DFT results

reaction of MoO₂Cl₂ with SiH₄ to form MoO₂(SiH₃)Cl and HCl in the gas phase; transition-state theory with Eckart tunneling on ωB97M-V//ωB97X-D3(BJ) (remark: not checked against measurements); log10 of the reaction probability per collision (100 °C, high-pressure limit): -27.1; log10 of the reaction probability per collision (200 °C, high-pressure limit): -22.1; log10 of the reaction probability per collision (300 °C, high-pressure limit): -18.7; log10 of the reaction probability per collision (400 °C, high-pressure limit): -16.4
clean molybdenum (110) surface, reaction Mo(PhEt)2 → C16H19Mo* + H* (by C-H scission; Mo(PhEt)2 = bis(ethylbenzene)molybdenum), cell footprint 1.12 nm², gas pressure set to 10 Pa; transition-state theory on optB88-vdW//r2SCAN+rVV10 (remark: r2SCAN+rVV10 missed its lab check on sticking probabilities; a lower path may exist; a structure isn't fully relaxed; crowded by its periodic images); log10 of the reaction probability per collision (250 °C): 0.0
the gas-phase oxidative addition Ru(C2H5)Cp(CO) + CH3OH → RuH(C2H5)(CH3O)Cp(CO); transition-state theory with Eckart tunneling on ωB97M-V//ωB97X-D3(BJ) (remark: this method missed its lab check on rates; may be far slower at low pressure); log10 of the reaction probability per collision (100 °C, high-pressure limit): -19.0; log10 of the reaction probability per collision (200 °C, high-pressure limit): -16.2; log10 of the reaction probability per collision (300 °C, high-pressure limit): -14.3; log10 of the reaction probability per collision (400 °C, high-pressure limit): -12.9
a-SiO₂ with a surface OH coverage of 4.1 per nm², reaction [C4H9O3P]H* + Hf(OtBu)4 → [C4H9O3P]Hf(OtBu)3* + tBuOH (Hf(OtBu)4 = tetrakis(tert-butoxo)hafnium) at a full inhibitor layer of butylphosphonic acid (bound by BuPO3H2 + OH* → PC4H10O3* + H2O; 3.4 per nm²), cell footprint 1.45 nm², gas pressure set to 10 Pa; transition-state theory on ωB97M-V//r2SCAN+rVV10 (remark: not checked against measurements; from a constrained structure, not a true saddle; one patch of a glass that a learned potential made; the slab has a lower form; the top may be a constrained point on the way into the layer; with estimated vibrations); log10 of the reaction probability per collision (250 °C): -4.2
amorphous Si3N4 with 4.3 NH2 and 4.3 NH per nm², reaction N-H* + GeCl4 → N-GeCl3* + HCl, 1.16 nm² cell, gas at 10 Pa; transition-state theory on HSE06-D3(BJ)//r2SCAN+rVV10 (remark: r2SCAN+rVV10 missed its lab check on sticking probabilities; its edge-sharing tetrahedra may be unusually reactive; one patch of a glass that a learned potential made; the slab has a lower form); log10 of the reaction probability per collision (250 °C): -0.7
clean ruthenium (0001) surface, reaction MoO2Cl2 → MoO2Cl* + Cl* at a full inhibitor layer of aniline (bound by aniline → C6H6N* + ½ H2; 1.9 per nm²), cell footprint 1.57 nm², gas pressure set to 10 Pa; transition-state theory on optB88-vdW//r2SCAN+rVV10 (remark: not checked against measurements; an upper limit; with estimated vibrations); log10 of the reaction probability per collision (400 °C): 0.0
clean tungsten (110) surface, reaction AlCl3 → AlCl2* + Cl*, cell footprint 1.13 nm², gas pressure set to 10 Pa; transition-state theory on r2SCAN+rVV10 (remark: this method missed its lab check on sticking probabilities; an upper limit; no saddle was found); log10 of the reaction probability per collision (250 °C): 0.0
reaction CpNi(C3H5)(g) + Si₂H₆(g) → CpNiH(g) + CH₂CHCH₂SiH₂SiH₃(g); transition-state theory with Eckart tunneling on ωB97M-V//ωB97X-D3(BJ) (remark: not checked against measurements; part of the path wasn't followed, so the barrier may be higher; needs a change of spin, so may be far slower); log10 of the reaction probability per collision (100 °C, singlet path, high-pressure limit): -17.9; log10 of the reaction probability per collision (200 °C, singlet path, high-pressure limit): -15.1; log10 of the reaction probability per collision (300 °C, singlet path, high-pressure limit): -13.4; log10 of the reaction probability per collision (400 °C, singlet path, high-pressure limit): -12.1
pristine TiN(100), reaction [C2H5O]* + MoOCl4 → Cl* + [C2H5O]MoOCl3 at a full inhibitor layer of ethanol (bound by EtOH → C2H5O* + ½ H2; 6.7 per nm²), cell footprint 1.78 nm², gas pressure set to 10 Pa; transition-state theory on r2SCAN+rVV10 (remark: not checked against measurements; each molecule is taken to wait as the bound ion; from a constrained structure, not a true saddle; with estimated vibrations); log10 of the reaction probability per collision (400 °C): -7.6
gas-phase oxidative addition Ru(acac)2(CO) + NH3 → RuH(acac)2(NH2)(CO), acac: acetylacetonate; transition-state theory with Eckart tunneling on ωB97M-V//ωB97X-D3(BJ) (remark: this method missed its lab check on rates; may be far slower at low pressure; the pair may be trapped as a complex); log10 of the reaction probability per collision (100 °C, high-pressure limit): -32.8; log10 of the reaction probability per collision (200 °C, high-pressure limit): -26.8; log10 of the reaction probability per collision (300 °C, high-pressure limit): -22.8; log10 of the reaction probability per collision (400 °C, high-pressure limit): -20.0
a-Al₂O₃ with a surface OH coverage of 7.2 per nm², reaction Mo(C6H6)2 → Mo(C6H6)* + C6H6 at a full inhibitor layer of bis(dimethylamino)dimethylsilane (bound by SiMe2(NMe2)2 + H* → SiC4H12N* + C2H7N; 1.8 per nm²), less one molecule per cell,, cell footprint 1.11 nm², gas pressure set to 10 Pa; transition-state theory on HSE06-D3(BJ)//r2SCAN+rVV10 (remark: not checked against measurements; a structure isn't fully relaxed; from a constrained structure, not a true saddle; one patch of a glass that a learned potential made; the slab has a lower form; the true top may be higher; with estimated vibrations); log10 of the reaction probability per collision (250 °C): -16.6
vapor-phase oxidative addition (OA) step W(CO)₅ + SiH₂Cl₂ → W(SiH₂Cl)Cl(CO)₅; transition-state theory with Eckart tunneling on ωB97M-V//ωB97X-D3(BJ) (ωB97X-V for some structures) (remark: this method missed its lab check on rates; overstated, as the saddle lies below the reactants; may be far slower at low pressure); log10 of the reaction probability per collision (100 °C, high-pressure limit): -4.9; log10 of the reaction probability per collision (200 °C, high-pressure limit): -5.1; log10 of the reaction probability per collision (300 °C, high-pressure limit): -5.1; log10 of the reaction probability per collision (400 °C, high-pressure limit): -5.2